First-principles data

| Compound | Symmetry | Case | Functional | Result |
|---|---|---|---|---|
| MoSiC₂ | R3m | - | DFT (PBE) | lattice constant a 3.113 Å; lattice constant c 16.77 Å; density 5.240 g/cm³; mean distance to the nearest neighbour 1.937 Å; shortest distance from C to its first shell of neighbours 1.879 Å; longest distance from C to its first shell of neighbours 2.024 Å |
| rock salt LiCl | Fm-3m | under 3 GPa | PW91 | electron effective mass 0.45 m_e |
| ordered GeS₀.₅Se₀.₅ | P2₁/m | +1.5% strain applied along the [010] axis | GLLB-SC | hole mass (harmonic mean over directions) 0.511 m_e |
| CdMnCl₄ | - | sheet, strained +3.6% along both in-plane axes | DFT (PBEsol) | mean distance to the nearest neighbour 2.564 Å; height between the outermost atoms 2.693 Å; shortest distance from Mn to its first shell of neighbours 2.543 Å; longest distance from Mn to its first shell of neighbours 2.560 Å |
| In3AsSb2 | Imm2 | - | revPBE | shear modulus (Hill average) 20.72 GPa; Young's modulus (Hill average) 52.54 GPa; Poisson's ratio (Hill average) 0.268; Vickers hardness (empirical estimate) 3.128 GPa; longitudinal speed of sound in a polycrystal 3.543 km/s; transverse speed of sound in a polycrystal 1.995 km/s |
| ordered Zr₀.₂₅Ti₀.₇₅O₂ | C2/m | under 12 GPa | DFT (PBE) | calculated smallest direct gap 2.405 eV |
| TiSnSe4 | P2/m | at 4 GPa | PBE+D3(BJ) | volume 21.6 Å³/atom |
| CrVS4 | P2/m | -1% biaxial strain in the (001) plane | PBE+D3(BJ) | lattice constant a 5.365 Å; lattice constant b 3.166 Å; lattice constant c 5.632 Å; density 4.013 g/cm³; mean distance to the nearest neighbour 2.311 Å; shortest distance from V to its first shell of neighbours 2.315 Å |